At the r²SCAN level, a dilute Ta impurity in Hf2ScN2 [Immm] shows a heat of solution of Ta on Hf's site of 0.74 eV, a heat of solution of Ta on Hf's site at saturation of 0.74 eV and a change of volume by one atom of Ta on Hf's site of -2.8 Å³.